DFT results

Li₄Fe₃VO₈ in R3̄m, rhombohedral (element: Fe) was studied in r²SCAN, calibrated, where its ⁵⁷Fe Mössbauer isomer shift δ equals 0.53 mm/s.
Ti₃Pt₄Sb₄ in I4̄2m, tetragonal was studied in HSE06 with spin-orbit coupling, where its calculated energy gap equals 1.38 eV.
SrGa2Te4 in Cccm was studied in r²SCAN+rVV10, where its magnetic moment per atom equals 0.00 μB/atom.
Y₅Sn₃ in P6₃/mcm, hexagonal was studied in r2SCAN meta-GGA (remark: the magnetic order is undecided), where its largest site-resolved magnetic moment equals 0.04 μ_B, its Js equals 0.02 T, its magnitude of the spin polarization at the Fermi level equals 1 % and its E(lowest non-FM order) − E(FM) equals 0.0 meV per magnetic atom.
Ca₂BeSc₂N₄ in I4/mmm, tetragonal was studied in r2SCAN meta-GGA, where its atomic volume equals 12.8 Å^3/atom.
ReOs in Pmma, orthorhombic was studied in DFT (PBE), where its atomic volume equals 14.6 Å^3/atom.
Mn₄FeCo₂ in P4/nmm, tetragonal was studied in r2SCAN meta-GGA, where its mass per unit volume equals 7.48 g/cm^3, its energy of cohesion equals 4.02 eV/atom and its DOS at EF equals 0.34 per eV per atom.
Sr3N2Te in R3c was studied in r2SCAN meta-GGA, where its magnetic moment per atom equals 0.00 μB/atom.
Within DFT (PBE), GdMg₄ in R3̄m, rhombohedral is found to have a magnetic moment per atom of 0.00 μB/atom.
CrRuBr₆ in R3, rhombohedral was studied in r²SCAN+U+rVV10, where its mass per unit volume equals 4.97 g/cm^3.
Within r2SCAN meta-GGA, BaBeSi₂O₆ in Cc, monoclinic is found to have an atomic volume of 17.8 Å^3/atom.
Rh₂HgBi₆ in R3̄, rhombohedral was studied in r²SCAN+D4, where its formation energy from the elements equals -0.11 eV/atom.
Na₇Co₄O₁₂ in C2, monoclinic was studied in r2SCAN meta-GGA (remark: the magnetic order is undecided), where its magnetic moment per atom equals 0.22 μB/atom.
Within r²SCAN+rVV10, Mn₅Ni₈Ge₃ in Pm3̄m, cubic is found to have a formation energy from the elements of -0.28 eV/atom.
Within r2SCAN meta-GGA, Cu₃ScAl₄O₁₂ in Im3̄, cubic is found to have an atomic volume of 8.8 Å^3/atom.
Within r2SCAN meta-GGA, NaRuO₃ in Pnna, orthorhombic is found to have a magnetic moment per atom of 0.60 μB/atom.
CaTiSi₂O₆ in C2/c, monoclinic was studied in r2SCAN meta-GGA, where its largest site-resolved magnetic moment equals 1.19 μ_B, its Js equals 0.00 T and its E(lowest non-FM order) − E(FM) equals -54 meV per magnetic atom.
Within HSE06 hybrid DFT, Rb₂Te₃ in Pmmn, orthorhombic is found to have a calculated minimum vertical gap between the valence and conduction bands of 1.50 eV.
HfIrBe in Pnma, orthorhombic was studied in DFT (PBE), where its mass per unit volume equals 14.34 g/cm^3, its E_compound − E_competing phases equals -62 meV/atom, its energy of cohesion equals 6.59 eV/atom and its DOS at EF equals 0.55 per eV per atom.
W₂Mo₃S₁₀ in Cm, monoclinic was studied in r²SCAN+rVV10, where its mass per unit volume equals 5.98 g/cm^3, its E_compound − E_competing phases equals -2 meV/atom and its energy of cohesion equals 5.33 eV/atom.
Within r²SCAN+rVV10, MnTe in P4222 is found to have a calculated minimum vertical gap between the valence and conduction bands of 1.54 eV. Experiment gives MnTe (NiAs type, P63/mmc) a smallest direct gap of 1.3 eV (approximate).
Ba₃P₄O₁₃ (barium tetrapolyphosphate) in P1̄, triclinic was studied in DFT (PBE), where its atomic volume equals 16.9 Å^3/atom.
Within r²SCAN (on a learned potential's structures, which DFT didn't relax again where its forces were small, with any size correction from that potential's own relaxations), antifluorite Li2S in Fm-3m (ion: Li, by: vacancy, directions: 1) is found to have an activation energy for lithium vacancy hopping of 0.35 eV.
Within the RPA on formation and cohesion (on PBEsol's orbitals), Sc2Pd2In in P4/mbm is found to have an E_coh (RPA) of 4.20 eV/atom.
Within r2SCAN meta-GGA, NiPb2Bi4 in I4/mmm is found to have an atomic volume of 33.9 Å^3/atom.
Cd₂B₂O₅ (cadmium pyroborate) in P1̄, triclinic was studied in r²SCAN+rVV10, where its formation energy from the elements equals -2.09 eV/atom.
Cr₂Nb₄O₁₃ in C2/m, monoclinic was studied in r²SCAN+U (remark: the magnetic order is undecided), where its magnetic moment per atom equals 0.32 μB/atom.
orthorhombic dicalcium stannide was studied in r2SCAN meta-GGA, where its calculated minimum vertical gap between the valence and conduction bands equals 0.31 eV. Experimentally, it has a band gap of 0.9 eV (298 K).
Within r2SCAN meta-GGA, LuCu5S4 in Pm is found to have an atomic volume of 16.7 Å^3/atom.
Within r2SCAN meta-GGA, Nb₆PtAu in Pm3̄, cubic is found to have a magnetic moment per atom of 0.00 μB/atom.
La₂Pt₂Sb in P4/mbm, tetragonal was studied in r2SCAN meta-GGA, where its mass per unit volume equals 10.58 g/cm^3, its E_compound − E_competing phases equals 65 meV/atom, its energy of cohesion equals 5.60 eV/atom and its DOS at EF equals 0.59 per eV per atom.
TcCl₃ (technetium(III) chloride) in P6̄2m, hexagonal was studied in r²SCAN+rVV10, where its calculated minimum vertical gap between the valence and conduction bands equals 0.32 eV.